DFT results

Formula, Symmetry, System, Theory, Work function [eV]
Au4In2SnSb, I4/mmm, "(100) surface, 11.2 Å film", r²SCAN, 4.26